At the LAK on r²SCAN geometries level, a Ga atom (neighbours O at 1.84, 1.95, 1.96 and 1.98 Å; H at 1.76 Å; nearest metal In at 2.95 Å; 1.76 Å from the defect) at an O vacancy holding one H (charge +1; as H on metal; the missing O was bonded to 1 In and 2 Ga; nearest metals Ga at 2.1 Å, In at 2.3 Å, Ga at 2.7 Å, Ga at 3.3 Å and In at 3.5 Å) in non-crystalline In-Ga oxide of metal composition In:Ga = 3:1 (remark: such values missed their lab check; a learned potential made the glass) shows a ⁷¹Ga NMR quadrupolar coupling parameter C_Q of 10.8 MHz and a η (EFG) of 0.36.
At the rev-vdW-DF2 level, Mo(111) with an adlayer of Al atoms (1.2 nm² of surface per periodic cell) (remark: at best metastable in rev-vdW-DF2) shows an electron work function at a surface coverage of 17.5 nm⁻² of 4.73 eV and a Δq_Bader per adsorbate (mean, negative for electron gain) at 17.5 nm⁻² of 0.30 e.
According to r2SCAN, O-vacancy defect near the interface of an amorphous HfO₂ film on amorphous InGaZn₄O₇ (6.7 Å into the amorphous InGaZn4O7 from interface 1, total charge 0, reaction: the O vacancy + H2 → 2 H on its cations) (remark: one path at one site in one model; only H's modes are counted; not checked against measurements) has a zero-point energy correction to the forward activation energy, with hydrogen of -0.098 eV, a zero-point vibrational energy (ZPVE) correction to the forward barrier height, deuterium case of -0.069 eV, a ZPVE correction to the reverse reaction barrier with H of -0.089 eV, a ΔE_ZPE,rev (D) of -0.063 eV, a change in reaction energy due to zero-point energy, for hydrogen of -0.009 eV and a ΔZPE of reaction for D of -0.007 eV.
At the transition-state theory on ωB97M-V//r²SCAN+rVV10 level, the reaction N-H* + MoO2(acac)2 → N-MoO2(acac)* + Hacac (MoO2(acac)2 = bis(acetylacetonato)dioxomolybdenum) at a full inhibitor layer of acetic acid (bound by AcOH + NH2* → C2H3O2* + NH3; 4.3 per nm²) on a-Si₃N₄ surface bearing 4.3 NH₂ groups and 4.3 NH groups per nm² (10 Pa gas pressure, 1.16 nm² cell) (remark: not checked against measurements; an unconfirmed saddle; its edge-sharing tetrahedra may be unusually reactive; one patch of a glass that a learned potential made; the slab has a lower form; with estimated vibrations) shows a log₁₀ of the net reaction rate per surface site (s⁻¹) at 150 °C, side reactions ignored of -15.0, a log₁₀ of the net reaction rate per surface site (s⁻¹) at 250 °C, side reactions ignored of -13.0 and a log₁₀ of the net reaction rate per surface site (s⁻¹) at 350 °C, side reactions ignored of -11.6.
At the B2GP-PLYP-D3(BJ)//ωB97X-D3(BJ) level, the SbF₃⁺ + O + 2e⁻ channel in electron ionization of gaseous SbOF₃ (remark: not checked against measurements) shows a 0 K thermochemical threshold energy of 13.87 eV.
According to HSE06 (partly with r²SCAN force constants) + T-matrix and Boltzmann transport, F at the P position (F_P) in zinc-blende boron monophosphide (1 x 10^20 uncharged defects per cm³, fluorine relaxed away from the ideal site) (remark: the same calculation in r2SCAN missed its lab check; from a small supercell, whose images affect the defect strongly) has a mean phonon-defect scattering rate at 1.5 THz (mass perturbation only) of 0.0049 ns⁻¹, a mean phonon-defect scattering rate at 2 THz (mass perturbation only) of 0.016 ns⁻¹, a mean phonon-defect scattering rate at 3 THz (mass perturbation only) of 0.082 ns⁻¹, a mean phonon-defect scattering rate at 4 THz (mass perturbation only) of 0.27 ns⁻¹, a mean phonon-defect scattering rate at 6 THz (mass perturbation only) of 1.7 ns⁻¹ and a mean phonon-defect scattering rate at 8 THz (mass perturbation only) of 8.7 ns⁻¹.
At the rev-vdW-DF2 level, the band of the bend of OH bonded to Si (mixed with the motion of the slab's own bonds; Si-O stretch of OH bonded to Si; 2 modes per cell) at the reacting site before the step O-H* + Hf(MeCp)2Me(OMe) → O-Hf(MeCp)2(OMe)* + CH4 on α-cristobalite SiO2(101) with 4.9 single silanols per nm² (1.6 nm² cell) (remark: such values missed their lab check in r2SCAN+rVV10) shows a harmonic vibrational frequency (intensity-weighted average) of 976 cm^-1.
According to r2SCAN, an In atom (bonded to 5 O; 3.88 Å from the defect) at interstitial H (charge +1; as a hydroxyl; nearest metals In at 2.6 Å, In at 2.8 Å, In at 2.9 Å, In at 3.0 Å and Ga at 3.1 Å) in amorphous mixed oxide of indium, gallium and zinc in the atomic proportions 2:2:1 (remark: not checked against measurements; a learned potential made the glass; without the cell's charged background, about 0.2 eV higher per unit of positive charge; with the core hole its sign may differ) has an initial-state chemical shift of the In 1s binding energy from its mean in the defect-free film of 0.17 eV and an In 1s binding energy shift in the initial-state approximation, relative to the same atom without the defect of 0.06 eV.
At the HSE06 on r²SCAN+rVV10 geometries level, wurtzite-structure GaN with 16.7% of its cation sites occupied by Sc ((0001) film, +3% biaxial strain, one Ga₄₀Sc₈N₄₈ SQS, lowest-barrier unconstrained switching path found, 48 f.u.) shows a calculated bandgap energy (at the transition state) of 2.91 eV.
At the r²SCAN+rVV10//rev-vdW-DF2 level, CH₂CHCCH adsorbed on the Co/Si-terminated CoSi₂(110) surface (remark: the same calculation in rev-vdW-DF2 missed its lab check) shows an adsorption energy, with more negative values meaning stronger binding of -3.09 eV and an energy of formation from CH₄(g) and H₂(g) of 4.54 eV.
According to r²SCAN+SOC + Boltzmann transport with a constant relaxation time, C14 Laves phase Re₂Lu (DFT-r2SCAN optimised crystal structure) (remark: the same calculation in r2SCAN missed its lab check on Hall coefficients for a constant mean free path; the mean Hall coefficient's sign depends on the scattering that is assumed) has an initial slope dρ_H/dB of the ordinary Hall resistivity for B ∥ a at 295 K (negative if electron-like) of 2.11 ×10⁻¹⁰ m³/C, an initial slope dρ_H/dB of the ordinary Hall resistivity at 295 K for B ∥ c (negative if electron-like) of 6.28 ×10⁻¹⁰ m³/C and an ordinary RH at 295 K (low-field limit, directional average, negative if electron-like) of 3.50 ×10⁻¹⁰ m³/C.
According to TASK on r²SCAN geometries, SnO₂ (P42/mnm) doped on the Sn site at an atomic ratio Si/(Si + Sn) = 3.12% (8.6×10²⁰ cm⁻³) (without spin-orbit coupling, periodic arrangement of neutral dopant atoms, undoped bulk r2SCAN cell dimensions) (remark: not checked against measurements) has an rms electron–impurity matrix element times supercell volume at momentum transfer 0.66 Å⁻¹, 1.28 eV from the band edge of 31 eV Å³.
According to a collision-limit estimate on PBE0-D3(BJ), the gas-phase reaction FeI2 → FeI + I (remark: not checked against measurements; a ground state's spin is unsure) has an upper-bound log10 k(p→∞) at 200 °C, with k in s⁻¹ of -20.4, an upper-bound log10 k(p→∞) at 300 °C, with k in s⁻¹ of -14.0 and an upper-bound log10 k(p→∞) at 400 °C, with k in s⁻¹ of -9.5.
At the r2SCAN level, vacancy-mediated Co diffusion in nickel monoaluminide (NiAl) (No. 221) (replacing nickel, with a nickel-site vacancy as its partner) (remark: this method missed its lab check; an upper bound) shows an activation energy of diffusion at a fixed vacancy concentration of 3.16 eV.
At the r2SCAN level, the 12 O atoms (those within 4 Å of the defect) at an O vacancy (charge 0; the missing O was bonded to 3 Ga; nearest metals Ga at 1.5 Å, Ga at 1.7 Å, Ga at 2.7 Å, Zn at 3.1 Å and Zn at 3.2 Å) in non-crystalline Ga-Zn oxide of metal composition Ga:Zn = 1:1 (remark: not checked against measurements; a learned potential made the glass) shows a mean initial-state chemical shift in O 1s binding energy with respect to the same sites in the defect-free host of -0.19 eV.
According to LDA, wurtzite GaN with 8.33% Zn and 8.33% Si on the cation sublattice ((0001) film, equibiaxial strain +2%, one SQS realization, cell contents Ga₄₀Zn₄Si₄N₄₈) (remark: not checked against measurements) has a cell length a of 3.201 Å and a c of 5.071 Å.
At the rev-vdW-DF2 level, vanadium on Mo's site beside O on S's site in free-standing monolayer 2H-MoS2 shows a thermodynamically stable charge state with the Fermi level at mid-gap of -1 e.
According to r²SCAN+rVV10, tetragonal (P42/nmc) HfO2 with N on 1.56% of the anion sites and F on 1.56% of the anion sites (stress-free, Hf32O62NF cell) (remark: not checked against measurements) has an ε∞ (mean) of 4.78.
At the a mean-field microkinetic model on rev-vdW-DF2 (worse than guessing on published processes) level, thermal ALD of IrAl on Al/Ir-terminated IrAl(110) from Ir(C2H4)2Cp, then AlCl3, then H2 (doses: 10 Pa for 2 s then 100 Pa for 10 s then 100 Pa for 10 s, with 5 s purges) (remark: this model missed its lab check; the model has no sink for the precursor's carbon, so any that stays limits growth; self-limited growth, off the film's composition, with solid C favoured; not yet steady) shows a net per-cycle Al growth at 100 °C of -0.043 atoms/nm² and a net per-cycle Ir growth at 100 °C of 0.17 atoms/nm².
At the r²SCAN+rVV10 on rescaled rev-vdW-DF2 geometries level, P in place of one Si atom 0.5 Å below the Si-terminated tetragonal MoSi2(112) surface (remark: the same calculation in rev-vdW-DF2 missed its lab check on pure metals) shows a ΔE_sub (P from PH₃(g) − 3/2 H₂(g), Si to Si(s)) of -0.57 eV and an energy of segregation from the corresponding site 4.4 Å deep to this site (negative if favorable) of -0.51 eV.
According to r²SCAN+rVV10 on rescaled rev-vdW-DF2 geometries, Ni/Si-terminated NiSi(111) with one Si atom 0.3 Å below the surface replaced by W (c > a > b cell setting, W does not stay on the site when relaxed) (remark: the same calculation in rev-vdW-DF2 missed its lab check on pure metals) has a formation energy of substitutional W on the Si site (referenced to the elemental solids) of 2.72 eV and an energy of segregation from the corresponding site 4.9 Å deep to this site (negative if favorable) of -0.42 eV.
At the HSE06 on r²SCAN geometries level, an O atom (bonded to 4 Zn; 3.01 Å from the defect) at an O vacancy (charge 0; the missing O was bonded to 4 Zn; nearest metals Zn at 1.5 Å, Zn at 1.7 Å, Zn at 2.0 Å, Zn at 2.1 Å and Zn at 2.8 Å) in non-crystalline Ga-Zn oxide of metal composition Ga:Zn = 1:5 (remark: such values missed their lab check; a learned potential made the glass) shows a ¹⁷O quadrupolar coupling constant C_Q of 2.34 MHz.
According to ωB97X-D3(BJ), gaseous Hf(NCO)⁻ (triplet, anion of: (isocyanato)hafnium) has a hafnium–nitrogen distance of 2.142 Å.
At the PBEsol level, wurtzite AlN with Y on 25% of the cation sites, with the dopants filling whole columns along c (stress-free, Al36Y12N48 cell) shows a clamped static relative permittivity perpendicular to the c axis of 10.63 and an ε∥(0) for E ∥ c at fixed strain of 12.63.
According to HSE06 on r²SCAN+rVV10 geometries, Ca-Si codoped zincblende AlN with 12.5% and 12.5% of the cations replaced, respectively (zero stress, one Al₃₆Ca₆Si₆N₄₈ special quasirandom structure (SQS)) (remark: not checked against measurements) has a VBO vs. wurtzite phase, anion-site alignment of -0.19 eV and a conduction band edge position relative to the wurtzite conduction band edge, aligned at the anions of -0.56 eV.
According to CCSD(T)//ωB97X-D3(BJ), the reaction ZrBr₂(g) → ZrBr(g) + Br(g) (remark: not checked against measurements; a ground state's spin is unsure) has a BDE at 0 K of 4.78 eV.
According to transition-state theory on optB88-vdW//r²SCAN+rVV10, the reaction C3H9Si* + H2O → C3H10OSi + H* at a full inhibitor layer of chlorotrimethylsilane (bound by SiMe3Cl → SiC3H9* + Cl*; 2.0 per nm²) on bare tungsten(110) (10 Pa gas pressure, 1.48 nm² cell) (remark: r2SCAN+rVV10 missed its lab check on layers' densities and losses; a higher saddle may lie on the way; includes a rearrangement of the surface; with estimated vibrations) has an Arrhenius activation energy Ea with the adsorbed state as initial state, T = 250 °C of 0.61 eV and a log10 of the surface reaction rate constant relative to the adsorbed state, k in s⁻¹, T = 250 °C of 6.9.
According to r²SCAN with HSE06 band edges, interstitial Ag in zinc-blende GaAs (F-43m) (remark: a lower state may be missing) has a highest stable defect charge state of 1 e and a lowest thermodynamically stable charge state of 0.00 e.
At the PBE0-D3(BJ)/SMD//B3LYP-D4 level, the aqueous oxidation of the Si-Si bond of SiH-Si across the dimer of a nine-atom cage cut from Si(100) and capped with H (a cluster model of silicon) by H2O2 (microsolvated by 3 additional H2O, c(etchant) = 1 mol/L, oxidation in multiple steps) (remark: this method missed its lab check; the change with temperature is unreliable) shows a decadic logarithm of the Eyring–Polanyi rate per bond in s⁻¹ at 80 °C with etchant at 1 mol dm⁻³ of -5.4.
According to r²SCAN+rVV10, a free-standing HfO₂ slab (parent phase: monoclinic P21/c, orientation: (111), cation layers: 5) (HF uptake: 4 per 49 Å² per face) (remark: not checked against measurements) has a mean bond distance from surface O to its 4 nearest-neighbor cations of 2.18 Å, a mean net Bader charge of surface O coordinated to 4 metal atoms of -1.34 e, a mean metal–ligand bond length of surface OH species attached to 2 metal centres of 2.12 Å, an avg. OH Bader charge (at the surface, bound to 2 cations) of -0.64 e, a mean metal–ligand bond length of surface OH species attached to 3 metal centres of 2.25 Å and an avg. OH Bader charge (at the surface, bound to 3 cations) of -0.67 e.
At the DD-r²SCAN level, Si at the Y position (Si_Y) in cubic yttrium sesquioxide (most stable configuration of each charge state) (remark: not checked against measurements) shows a (2+/1+) double donor level above the valence band of 1.43 eV, a dε(+2/+1)/dP, referenced to the VBM of -16 meV/GPa and a pressure coefficient of the energy separation from the (+2/+1) level up to the CBM of 45 meV/GPa.
At the rev-vdW-DF2 level, AlH₂(acac)* decomposition to AlH₂* and acac* over Al/Sc-terminated Al₃Sc(111) (acac: acetylacetonate) (remark: this method missed its lab check) shows an Ea from the adsorbed reactant of 0.31 eV and a TS energy vs. gas-phase reactant of -1.46 eV.